Calculated properties

| Formula | Symmetry | Theory | Result |
|---|---|---|---|
| Mn6O7F5 | C2, #5 | r²SCAN+U | me* (DOS) 5.5 m₀; 300 K effective density of conduction-band states NC 3.3e+20 per cm³; energy distance to the next-lowest conduction band with the same spin orientation 0.24 eV; effective mass of holes 5.7 m₀; hole DOS effective mass 6.4 m₀; 300 K effective density of valence-band states NV 4e+20 per cm³ |
| NiScF5 | C2/c, #15 | r²SCAN+U | magnitude of e²qQ/h at the Sc site 29.7 MHz; Sc NQR frequency ν_NQR (highest line) 6.10 MHz |